Calculated properties

wurtzite gallium nitride, O_N–Fe_Ga center, charge 0, spin 2, about Cs symmetry, nucleus: Fe with 3 N at 1.98 to 2.07 Å and 1 O at 2.20 Å, part of the defect and with the most spin / r²SCAN on HSE06 geometries (remark: transition-metal guests' couplings missed their lab check; the orbital term is left out, and may be large) / isotropic ⁵⁷Fe hyperfine coupling a: -7.02 MHz / axial ⁵⁷Fe hyperfine coupling b (A∥ = a + 2b): 5.38 MHz
β-gallium oxide, Fe_Ga–C_O center, charge +3, spin 2, on the Ga site with 6 O at a mean 2.00 Å and the O site with 3 Ga at a mean 1.87 Å, about Cs symmetry, nucleus: Fe with 3 O at 1.97 to 2.15 Å and 1 C at 2.49 Å, part of the defect and with the most spin / DD-PBE0 on HSE06 geometries (remark: transition-metal guests' couplings missed their lab check; the orbital term is left out, and may be large) / isotropic ⁵⁷Fe hyperfine coupling a: -9.54 MHz / axial ⁵⁷Fe hyperfine coupling b (A∥ = a + 2b): 6.10 MHz